Computed values

Crystal & System & Theory & Remark & Atomic layer deposition window, upper temperature (scanned 50–400 °C) [°C] \\
\hline
thermal atomic layer deposition of Rh on Rh(100) using Rh(CH$_2$CHCH$_2$)(CO)$_2$, O$_2$ and H$_2$, pulsed in that order & doses: 10 Pa for 2 s then 100 Pa for 10 s then 100 Pa for 10 s, with 5 s purges & a mean-field microkinetic model on optB88-vdW//rev-vdW-DF2 (worse than guessing on published processes) & this model missed its lab check; the model has no sink for the precursor's carbon, so any that stays limits growth; no sign that the precursor is stable; saturation is unsure, as dense layers rebuild the surface & 400 \\